Calculated properties

tetragonal Fe2 Nb1 V3 in P4/mmm was studied in DFT (r2SCAN) (remark: doubtful), where its volume equals 14 Å³ per atom. monoclinic Bi1 S1 Te1 in C2/m ((001)-plane biaxial strain: +1%) was studied in PET-OMAD-S (machine-learned potential), where its volume equals 30 Å³ per atom. Within hybrid DFT (HSE06), Ag3Pd3InSb in Imm2 (+2.4% biaxial strain in the (010) plane) is found to have a volume of 18 Å³ per atom. Within DFT (PBEsol), Sn4CSi3 in Amm2 is found to have a volume of 24 Å³ per atom.